Calculated properties

[rev-vdW-DF2] hydroxylated bixbyite In2O3(111) surface with 3.4 bridging OH/nm², band of the antisymmetric Mo-O stretch of O bonded to In and Mo (2 modes per cell) at the reacting site after the step O-H* + MoO2Cl2 → O-MoO2Cl* + HCl, in-plane cell area of 1.8 nm² (remark: such values missed their lab check in r2SCAN+rVV10; the product may have lower forms): intensity-weighted average harmonic wavenumber = 872 cm^-1